DFT results

formula & symmetry & case & functional & remark & result & experimental value \\
\hline
ordered Hf0.25Zr0.5Ti0.25O2 & I-42m & H(i)^0, 24-site supercell & PBE & - & maximum change in position of a host atom 0.348 angstrom & - \\
SbAsO4 & - & 2D sheet & PBEsol & - & electron affinity 3.24 eV & - \\
ordered In0.5Ga0.25Al0.25As0.75P0.25(010) slab & Cm & d_slab = 8.2 Å & PBEsol & - & surface energy γ 0.65 J m⁻² & - \\
ordered Ta0.5Nb0.5As0.5P0.5 & Imm2 & - & PBEsol & without LO-TO splitting & top zone-centre optical mode 382 cm⁻¹ & - \\
AuTeI & P2_1/c & - & HSE06@PBE & - & calculated E_g (direct) 1.618 eV & optical gap = 0.9 eV (approximate value, spectral reflectance) \\
SnSi3Ge4 & Pm & neutral Ge-on-Si antisite (next to 1 Ge and 3 Si), 32-atom cell, from the pure elements & LDA & doubtful: it includes the strain energy of another functional's geometry & formation energy E_f -0.12 eV & - \\
PtS2 & P-3m1 & - & r2SCAN & doubtful: it includes the strain energy of another functional's geometry & enthalpy of formation -0.43 eV atom⁻¹ & formation enthalpy = -26 kcal/mol, or -0.376 eV/atom (298 K) \\
W3TeSe5 & - & 2D sheet & HSE06+D3(BJ)-ATM & - & calculated E_gap 2.01 eV & - \\
ordered FeGe0.5Si0.5 & P-6m2 & - & PET-OMat-S (machine-learned potential) & - & elastic tensor component C44 84.92 GPa & - \\
BAlAs2 & P-4m2 & neutral Al-on-B antisite, 32-atom cell, from the pure elements & PBE & - & formation energy E_f -1.58 eV & - \\
HfSnO4(100) slab & Cmmm & d_slab = 6.8 Å & HSE06@PBE & - & calculated E_g (direct) 3.496 eV & - \\
zinc oxide(10-10) slab & - & d_slab = 8.4 Å & HSE06@PBE & - & calculated E_gap 2.68 eV & bulk ZnO (P63mc): band gap = 3.2 eV (bulk) \\
chalcopyrite ZnSnAs2 & I-42d & (110) surface, 8.3 Å film & HSE06 & - & calculated E_gap 1.08 eV & bulk ZnSnAs2 (chalcopyrite, I-42d): band gap = 0.73 eV (300 K) \\
calcium cyanamide & R-3m & V(C)^0, 52-site supercell & PBE0 & - & calculated HOMO-LUMO energy gap ΔE_HL 3.549 eV; M_tot per cell 2 Bohr magnetons; largest local spin magnetic moment μ_spin 0.354 Bohr magnetons & - \\
ordered In0.75Ga0.25Se & Pm & 2D sheet, 2L & PBE+D3(BJ) & - & m_h* (harmonic average over directions) 2.059 m_0 & - \\
ordered In0.5Ga0.5Te & - & 2D sheet & MS2 & doubtful: it includes the strain energy of another functional's geometry & enthalpy of formation -0.30 eV atom⁻¹ & - \\
rhombohedral antimony & R-3m & As(Sb), As doping level: 6.25% & PBE & doubtful: the k-mesh, or the interpolation on it, may be too coarse & near-Fermi-level density of states (DOS, window half-width ≈ 0.4 eV) 0.197 states/eV per atom & - \\
CdCs2S2O6 & R-3m & - & LDA & - & volume 16.7 Å³ per atom & - \\
half-Heusler RuTaSb & - & Ir(Ru), 1 in every 8 substituted & PBEsol & doubtful & substitutional energy 0.28 eV & - \\
2H-MoSe2 & P63/mmc & neutral Mo interstitial, 24-atom cell & PBE+D3(BJ) & - & calculated HOMO-LUMO energy gap ΔE_HL 0.000 eV & - \\
NaCl-type calcium selenide(001) slab & - & d_slab = 14.7 Å & LDA & - & calculated E_gap 2.07 eV & bulk CaSe (NaCl type, Fm-3m): band gap = 3.85 eV (single crystal, 2 K, indirect, X conduction band to Γ valence band) \\
InTa4Te4Se4(001) slab & F-43m & d_slab = 11.0 Å & r2SCAN & - & work function Φ 4.74 eV & - \\
ordered Sn0.25Ge0.75 & P3m1 & Sb(Sn), Sb doping level: 25% & LAK & doubtful & near-Fermi-level density of states (DOS, window half-width ≈ 0.4 eV) 0.217 states/eV per atom & - \\
Ni3CoSi8 & Pm-3m & V(Ni)^0, 24-site supercell & PBE & - & mean radial displacement of the defect's first coordination shell (positive outward) -0.083 angstrom; maximum change in position of a host atom 0.084 angstrom & - \\